Simulation summary

luzonite-type In₀.₂₅Ga₀.₇₅P [P-43m, cubic], oxygen-for-phosphorus substitution, growth conditions giving the lowest defect formation energy | r²SCAN with HSE06 band edges | formation energy (E_F = E_g/2) 2.03 eV